Computed values

Within rev-vdW-DF2, the reaction HCHO* → CH2* + O* on Rh(111) precovered with 1.3 hfac per nm² (1.57 nm² cell, hfac: hexafluoroacetylacetonate) is found to have a C-O bond length in the transition state (breaking bond) of 2.08 Å, a magnitude of the imaginary frequency at the transition state in the rigid-slab approximation of 413 cm^-1, a q_ads(TS), net Bader charge of -0.61 e and a ZPE correction to Ea,fwd of -0.08 eV.